Calculated properties

r2SCAN+D3(BJ) run on rhombohedral InGaSSe₂ (R3m), isolated sheet, 3 layers finished: cleavage energy E_cl = 0.43 J m⁻²